Formula & Space group & Method & Result \\
\hline
ZrTeSe & C2/m, monoclinic & r2SCAN+rVV10 & monolayer electron affinity χ 5.03 eV; monolayer thickness between outermost atomic centers 3.61 Å; lattice strain on going from bulk to free-standing monolayer 0.2 %; d_interlayer (bulk) 6.54 Å; closest atomic contact between neighboring layers 3.86 Å \\
CuCd2Cl6 & C2/m & r2SCAN+rVV10 & monolayer electron affinity χ 6.59 eV; single-layer total magnetization 1 μB per formula unit; monolayer thickness between outermost atomic centers 3.01 Å; d_interlayer (bulk) 5.80 Å; closest atomic contact between neighboring layers 3.63 Å \\
WB2O6 & C2/m, monoclinic & r2SCAN+rVV10 & monolayer electron affinity χ 5.36 eV; monolayer thickness between outermost atomic centers 2.21 Å; d_interlayer (bulk) 4.84 Å; closest atomic contact between neighboring layers 3.01 Å \\
Sn3VBr8 & R-3m & r2SCAN+U+rVV10 & monolayer electron affinity χ 3.79 eV; monolayer thickness between outermost atomic centers 3.48 Å; d_interlayer (bulk) 6.33 Å; closest atomic contact between neighboring layers 3.76 Å \\
GeIr2Se5 & P2/m, monoclinic & r2SCAN+rVV10 & monolayer electron affinity χ 5.17 eV; monolayer thickness between outermost atomic centers 11.05 Å; d_interlayer (bulk) 12.03 Å; closest atomic contact between neighboring layers 3.72 Å \\
Pb2SeBr2 & R-3m, rhombohedral & r2SCAN+rVV10 & monolayer electron affinity χ 4.66 eV; monolayer thickness between outermost atomic centers 6.97 Å; lattice strain on going from bulk to free-standing monolayer -0.2 %; d_interlayer (bulk) 9.87 Å; closest atomic contact between neighboring layers 3.86 Å \\
Mn3Sb2O4I4 & Cmce & r2SCAN+U+rVV10 & monolayer electron affinity χ 3.57 eV; monolayer thickness between outermost atomic centers 4.26 Å; d_interlayer (bulk) 6.80 Å; closest atomic contact between neighboring layers 3.93 Å \\
platinum(II) iodide & P21/c, monoclinic & r2SCAN+rVV10 & monolayer electron affinity χ 4.05 eV; monolayer thickness between outermost atomic centers 6.00 Å; d_interlayer (bulk) 6.49 Å; closest atomic contact between neighboring layers 3.51 Å \\
TaO2I & Cmcm, orthorhombic & r2SCAN+rVV10 & monolayer electron affinity χ 4.83 eV; monolayer thickness between outermost atomic centers 7.32 Å; lattice strain on going from bulk to free-standing monolayer 0.0 %; d_interlayer (bulk) 10.50 Å; closest atomic contact between neighboring layers 4.17 Å \\
PdHgBr4 & P21/c, monoclinic & r2SCAN+rVV10 & monolayer electron affinity χ 5.12 eV; monolayer thickness between outermost atomic centers 3.18 Å; d_interlayer (bulk) 6.04 Å; closest atomic contact between neighboring layers 3.68 Å \\
zirconium disulfide & P63/mmc, hexagonal & r2SCAN+rVV10 & monolayer electron affinity χ 5.27 eV; monolayer thickness between outermost atomic centers 2.88 Å; lattice strain on going from bulk to free-standing monolayer 0.0 %; d_interlayer (bulk) 6.42 Å; closest atomic contact between neighboring layers 3.54 Å \\
Pd3CuO8 & C2/m, monoclinic & r2SCAN+rVV10 & monolayer electron affinity χ 7.61 eV; monolayer thickness between outermost atomic centers 2.07 Å; d_interlayer (bulk) 4.24 Å; closest atomic contact between neighboring layers 2.86 Å \\
C14H15O22S4Sc3 & P-1, triclinic & r2SCAN+rVV10 & monolayer electron affinity χ 4.23 eV; monolayer thickness between outermost atomic centers 8.50 Å; d_interlayer (bulk) 6.98 Å; closest atomic contact between neighboring layers 1.69 Å \\
germanium antimonide & P-3m1, trigonal & r2SCAN+rVV10 & monolayer electron affinity χ 4.31 eV; monolayer thickness between outermost atomic centers 4.89 Å; lattice strain on going from bulk to free-standing monolayer -2.5 %; d_interlayer (bulk) 7.38 Å; closest atomic contact between neighboring layers 3.52 Å \\
AuGaTe3 & P-1 & r2SCAN+rVV10 & monolayer electron affinity χ 4.35 eV; monolayer thickness between outermost atomic centers 4.60 Å; d_interlayer (bulk) 6.55 Å; closest atomic contact between neighboring layers 3.38 Å \\
BiSbF8 & P21/m, monoclinic & r2SCAN+rVV10 & monolayer electron affinity χ 5.04 eV; monolayer thickness between outermost atomic centers 6.61 Å; d_interlayer (bulk) 6.05 Å; closest atomic contact between neighboring layers 2.61 Å \\
Gd2SiI2 & P-3m1, trigonal & r2SCAN+rVV10 & monolayer electron affinity χ 4.54 eV; monolayer thickness between outermost atomic centers 7.20 Å; lattice strain on going from bulk to free-standing monolayer 0.0 %; d_interlayer (bulk) 10.66 Å; closest atomic contact between neighboring layers 4.24 Å \\
SnTlBr2F & P21/m, monoclinic & r2SCAN+rVV10 & monolayer electron affinity χ 2.86 eV; monolayer thickness between outermost atomic centers 6.08 Å; d_interlayer (bulk) 7.91 Å; closest atomic contact between neighboring layers 3.68 Å \\
Mg3Te2O6Cl2 & C2/m, monoclinic & r2SCAN+rVV10 & monolayer electron affinity χ 2.28 eV; monolayer thickness between outermost atomic centers 4.70 Å; d_interlayer (bulk) 7.22 Å; closest atomic contact between neighboring layers 3.52 Å \\
HfGe2F8 & C2/m & r2SCAN+rVV10 & monolayer electron affinity χ 1.65 eV; monolayer thickness between outermost atomic centers 2.80 Å; d_interlayer (bulk) 4.94 Å; closest atomic contact between neighboring layers 2.95 Å \\
HfMn2Se6 & C2/m, monoclinic & r2SCAN+rVV10 & monolayer electron affinity χ 5.12 eV; monolayer thickness between outermost atomic centers 3.13 Å; d_interlayer (bulk) 6.03 Å; closest atomic contact between neighboring layers 3.66 Å \\
PtSe2 & Pbca & r2SCAN+rVV10 & monolayer electron affinity χ 3.85 eV; monolayer thickness between outermost atomic centers 1.52 Å; d_interlayer (bulk) 4.11 Å; closest atomic contact between neighboring layers 3.50 Å \\
InAuTe2 & P-1, triclinic & r2SCAN+rVV10 & monolayer electron affinity χ 4.17 eV; monolayer thickness between outermost atomic centers 6.38 Å; d_interlayer (bulk) 8.25 Å; closest atomic contact between neighboring layers 3.86 Å \\
tellurium trioxide & C2/m, monoclinic & r2SCAN+rVV10 & monolayer electron affinity χ 6.25 eV; monolayer thickness between outermost atomic centers 2.17 Å; lattice strain on going from bulk to free-standing monolayer 0.0 %; d_interlayer (bulk) 4.69 Å; closest atomic contact between neighboring layers 2.95 Å \\